First-principles data

compound & space group & system & theory & remark & E$_f$ [eV/atom] & measured \\
\hline
In6AlSb7 & R3m & - & PBEsol & - & -0.07 & - \\
Pd$_5$Pt$_2$Fe$_2$ & C2/m, monoclinic & ferromagnetic & PBEsol & - & -0.10 & - \\
HgBaSi & P6$_3$/mmc, hexagonal & - & HSE06 & doubtful: it includes the strain energy of another functional's geometry & -0.44 & - \\
Ru$_7$Ag & Fm$\bar{3}$m, cubic & - & PBEsol & - & 0.38 & - \\
Al$_6$Cu$_3$Pt & P3m1, trigonal & - & SCAN & doubtful: it includes the strain energy of another functional's geometry & -0.54 & - \\
trigonal B2C8N8Zn & #164 & - & rev-vdW-DF2 & - & 0.19 & - \\
Ag2SbOF5 & Imm2 & - & AM05 & - & -1.41 & - \\
SnCdK$_2$Cl$_6$ & R3, rhombohedral & - & HSE06 & - & -1.49 & - \\
Cs$_2$SiF$_2$Br$_2$Cl$_2$ & Fmmm, orthorhombic & - & HSE06 & - & -2.10 & - \\
Zn$_2$Cd$_3$MgSe$_6$ & P3m1, trigonal & - & PET-OMAD-S+D3(BJ) (machine-learned potential) & - & -0.61 & - \\
In8As7Sb & R3 & - & LDA & doubtful: it includes the strain energy of another functional's geometry & -0.10 & - \\
CoRhScSi$_2$ & F222, orthorhombic & - & BEEF-vdW & doubtful: it includes the strain energy of another functional's geometry & -0.84 & - \\
Pb$_2$GeS$_4$ & P2$_1$/m, monoclinic & - & HSE06 & - & -0.48 & - \\
Ni$_{12}$MnFe$_3$ & P4/mmm, tetragonal & - & r2SCAN & - & -0.16 & - \\
Li7Cu & Cmmm & - & MS2 & doubtful: it includes the strain energy of another functional's geometry & 0.03 & - \\
B$_5$PN$_2$Sb$_2$ & Imm2, orthorhombic & - & PET-OMAD-S (machine-learned potential) & - & 0.34 & - \\
PdGe$_2$ & Cmce, orthorhombic & - & HSE06 & - & -0.26 & - \\
Co$_2$PtGeSi$_2$ & Amm2, orthorhombic & - & RPA@PBEsol & doubtful: it includes the strain energy of another functional's geometry & -0.21 & - \\
SnGa$_2$MgN$_4$ & Pmm2, orthorhombic & - & RPA@r2SCAN & - & -0.32 & - \\
Ta$_2$MoSe$_3$Te$_3$ & P3m1, trigonal & - & PET-OMat-S (machine-learned potential) & doubtful: it includes the strain energy of another functional's geometry & -0.47 & - \\
PbMgSe2 & Cm & - & r2SCAN & - & -1.01 & - \\
C$_2$H$_5$F$_6$N$_2$Bi & P2$_1$/c, monoclinic & - & PET-MAD-S 1.6+D3(BJ) (machine-learned potential) & - & -1.07 & - \\
SrLaNaSTe2 & Cmcm & - & PET-OMAD-S (machine-learned potential) & - & -1.48 & - \\
TlInSn2Bi2 & P1 & - & HSE06 & doubtful: it includes the strain energy of another functional's geometry & 0.11 & - \\
AlAgPdHf & F$\bar{4}$3m, cubic & - & MS-PBEl & - & -0.56 & - \\
Al$_7$P$_4$Sb$_3$ & R3m, rhombohedral & - & r2SCAN & - & -0.44 & - \\
Sn$_2$MgPbS$_4$ & Cmmm, orthorhombic & - & LDA & - & -0.86 & - \\
SnCu$_2$Te$_3$ & Cm, monoclinic & chemically ordered, Cm & PBEsol & - & -0.06 & SnCu2Te3 (phase not stated): formation enthalpy -118.7 kJ/mol, or -0.205 eV/atom (298 K, EMF) \\
tetragonal U2PdC2 & I4/mmm & - & LDA & - & -0.07 & - \\
Sn$_2$TiZr$_2$Se$_{10}$ & P3m1, trigonal & - & r2SCAN+rVV10 & - & -1.05 & - \\
Al$_2$Cu$_2$PtRu & Fmm2, orthorhombic & - & TM & doubtful: it includes the strain energy of another functional's geometry & -0.07 & - \\
Sn$_3$Si$_4$Ge$_7$ & R3m, rhombohedral & R3m ordering, 43% unlike pairs & r2SCAN & - & 0.09 & - \\